Simulation summary

| Crystal | Space group | System | Method | Remark | Result |
|---|---|---|---|---|---|
| orthorhombic Li₂SiS₃ | Cmc2₁ | P-on-S substitution | the study of a defect (r2SCAN+rVV10, against HSE06's band edges) | - | defect's formation energy in mid-gap, under the growth that favours it 0.94 eV |
| orthorhombic germanium telluride (GeTe) | Pca2₁ | - | r2SCAN+D4 | - | magnetic moment 0.00 μB/atom |
| (202̄3) hexagonal SrBe₃O₄ surface | P6̄2c | - | r2SCAN meta-GGA | - | surface energy 1.31 J/m2 |
| tetragonal LiGdCl₄ | I4₁/a | - | r2SCAN meta-GGA | the magnetic order is undecided | largest atomic moment 6.97 μB; magnetisation 0.59 T; lead of parallel spins over the best other order 0.0 meV per magnetic atom |
| hexagonal V₃AlC₂ | P6₃/mmc | - | r2SCAN meta-GGA | - | bulk modulus 211 GPa |
| NaLiAl3SbTe4 | P1 | - | r2SCAN+rVV10 | - | shear modulus 13 GPa; Young's modulus 35 GPa |
| tetragonal Mg₁₁Hg₄SiTe₁₆ | I4̄2m | - | HSEsol | - | formation energy -0.71 eV/atom |
| orthorhombic TaGaSi | Cmcm | - | HSE06 hybrid DFT | with spin-orbit coupling | energy above competing phases 55 meV/atom |